Computed values

orthorhombic CoMo3 in Immm (-0.5% strain applied along the [001] axis) was studied in HISS, where its net magnetic moment μ equals 0.58 μ_B/atom.

Within EV93, trigonal Zr2O in P-3m1 is found to have an electronic DOS in a window of about ±0.4 eV centered on the Fermi energy of 0.360 states/eV per atom.

Within SevenNet-l3i5 (machine-learned potential), rhombohedral Pb5SSe3Te in R3m is found to have a formation energy of -0.53 eV/atom.

Within r2SCAN, monoclinic CoNiCu10 in C2/m is found to have a crystal density of 9.169 g/cm³, a mean nearest-neighbour (NN) spacing of 2.509 angstrom, a lattice parameter along the a axis of 8.394 angstrom, a lattice parameter b of 7.590 angstrom, a c-axis lattice parameter of 4.356 angstrom and a conventional unit cell angle β of 100.6 degrees.

HfTiAuCu in P4mm was studied in optB88-vdW, where its electronic DOS in a window of about ±0.2 eV centered on the Fermi energy equals 0.559 states/eV per atom and its mean carrier speed at the Fermi energy equals 4.099 10⁵ m/s.

AgCuSc2Se4 in I-42m (-0.75% uniaxial strain along [001]) was studied in HSE06, where its calculated VBM–CBM gap equals 2.34 eV.

monoclinic TlCu3O2 in P2 was studied in HISS, where its V/N equals 16.5 Å3/atom.

trigonal GaAl5N3As3 in P3m1 (at the lattice parameters of GaAl5N3P3) was studied in HSE06, where its electronic DOS in a window of about ±0.4 eV centered on the Fermi energy equals 0.045 states/eV per atom.